DFT results

Formula	Space group	System	expt.	Functional	Result
Zr8CO3	C2/m	-	-	DFT-PBEsol	mean atomic volume 16 Å^3/atom
RhAsSe	P213	-	RhAsSe (pyrite-type derivative): density = 8.16 g/cm³ (298 K, X-ray density)	r²SCANh	calculated Eg^dir 2.01 eV; calculated band-gap energy (incl. SOC) 1.56 eV; density 8.11 g cm⁻³; energy relative to competing phases 10 meV per atom
Er2CoGa3	P63/mmc	(0001) surface	-	DFT (r2SCAN)	surface energy γ 1.5 J/m2
tetragonal ordered ZnTe0.75Se0.25	I-42m	-	-	r²SCAN+rVV10	mean atomic volume 27 Å^3/atom
tetragonal UNiOs2	P4/mmm	-	-	DFT (r2SCAN)	incompressibility 268 GPa
triclinic Bi15Sc16TcO48	P1	-	-	DFT (r2SCAN)	maximum magnetic moment on an individual atom 2.28 μ_B; saturation magnetisation μ_0M_s 0.04 T
tetragonal ZrTe4	P4/mcc	-	-	r²SCAN+rVV10	heat of formation -0.7 eV atom⁻¹
O-phase Ti2NbAl (001) surface	-	-	-	DFT (r2SCAN)	electron work function 4.4 eV
tetragonal AgIn5Se8	P-42m	-	-	r²SCAN+rVV10	incompressibility 34 GPa
cubic Ti7WN8 (100) surface	Fm-3m	-	-	DFT (r2SCAN)	surface energy γ 1.4 J/m2
BiScS2	C2/c	(30-1) surface	-	r²SCAN+rVV10	electron work function 4.7 eV
orthorhombic Mg3WN4	Pmn2_1	reaction: emptying_N2	-	the RPA on a reaction (on r²SCAN's orbitals)	average E_des for full N2 desorption at the RPA level 3.81 eV per molecule
orthorhombic YMnSn2	Pbam	-	-	DFT (r2SCAN)	total magnetic moment per atom 0.9 Bohr magnetons per atom
orthorhombic Sb(TeO3)Cl	Pnma	-	-	r²SCAN+rVV10	mean atomic volume 18 Å^3/atom
BaSn2P2	R-3m	-	-	r²SCAN+rVV10	heat of formation -0.6 eV atom⁻¹
monoclinic AgHgBr3 (010) surface	P2_1/m	-	-	r²SCAN+D4	E_vac − E_VBM 6.6 eV
monoclinic BiInO4	P2/c	-	-	r²SCANh	calculated E_gap 1.1 eV
cubic BaSrNiWO6	F-43m	wavelength: 589	-	hybrid DFT (HSE06)	n(589 nm, HSE06) 2.16; birefringence at 589 nm from the HSE06 band structure 0.000
LiGe3SbTe5	P1	-	-	hybrid DFT (HSE06)	total magnetic moment per atom 0.0 Bohr magnetons per atom
cubic Tb4RuGa12	Im-3m	-	-	DFT (r2SCAN)	density 8.31 g cm⁻³; energy relative to competing phases 19 meV per atom; DOS(EF) 0.45 per eV per atom
orthorhombic LaGaTe2	Cmcm	-	-	DFT (r2SCAN)	mean atomic volume 33 Å^3/atom
tetragonal YAu6Si2	P4/mmm	-	-	DFT (r2SCAN)	minimum anti-site pair energy 0.61 eV
monoclinic Ca2TaMoO6 (001) surface	P2_1/c	-	-	DFT (r2SCAN)	surface energy γ 1.4 J/m2
Mg16Cr7N24Se	Pm	-	-	DFT (r2SCAN)	heat of formation -0.8 eV atom⁻¹